First-principles data

1. bare TiN(100), reaction Ru(EtCp)(NC4H4) → Ru(EtCp)* + NC4H4* (Ru(EtCp)(NC4H4) = (ethylcyclopentadienyl)(pyrrolyl)ruthenium) at a full inhibitor layer of butanethiol (bound by BuSH → C4H9S* + ½ H2; 5.6 per nm²), 1.78 nm² cell, gas at 10 Pa: transition-state theory on rev-vdW-DF2//r2SCAN+rVV10 (remark: not checked against measurements; from a constrained structure, not a true saddle; its electronic state is in doubt; the inhibitors move aside, over an unknown barrier; the reference layer relaxed to a lower form; with estimated vibrations) log10 of the rate constant of the reaction from the adsorbed state in s⁻¹ (250 °C) -55.5
2. wz-CoO(0001) with 5.7 bridging OH nm⁻², as a model of the native oxide on cobalt, reaction O-[C3H9Si]* + Ru(EtCp)2 → O-Ru(EtCp)* + [C3H9Si]EtCp (Ru(EtCp)2 = bis(ethylcyclopentadienyl)ruthenium) at a full inhibitor layer of (dimethylamino)trimethylsilane (bound by SiMe3(NMe2) + H* → SiC3H9* + C2H7N; 2.8 per nm²), less one molecule per cell,, 1.40 nm² cell, gas at 10 Pa: transition-state theory on rev-vdW-DF2//r2SCAN+rVV10 (remark: not checked against measurements; a higher saddle may lie on the way; from a constrained structure, not a true saddle; this method nearly closes the oxide's gap; with estimated vibrations) log10 of the rate constant of the reaction from the adsorbed state in s⁻¹ (250 °C) -23.2
3. clean W(110), reaction Mo(MeCp)(CO)2(NO) → O* + C8H7MoNO2* (Mo(MeCp)(CO)2(NO) = dicarbonyl(methylcyclopentadienyl)(nitrosyl)molybdenum) at a full inhibitor layer of aniline (bound by aniline → C6H6N* + ½ H2; 2.7 per nm²), less one molecule per cell,, 1.48 nm² cell, gas at 10 Pa: transition-state theory on rev-vdW-DF2//r2SCAN+rVV10 (remark: not checked against measurements; an upper limit; with estimated vibrations) log10 of the reaction probability per collision (250 °C) 0.0
4. amorphous HfO2 with 6.7 OH per nm², reaction [C6H5FN]* + HfCl4 → Cl* + [C6H5FN]HfCl3 at a full inhibitor layer of FC6H4NH2 (bound by FC6H4NH2 + OH* → C6H5NF* + H2O; 3.3 per nm²), less one molecule per cell,, 1.19 nm² cell: ωB97M-V//r2SCAN+rVV10 (remark: not checked against measurements; in the adsorbed product the ligand only bridges to the surface; one patch of a glass that a learned potential made) reaction energy (from the separated reactants to the adsorbed products) -1.59 eV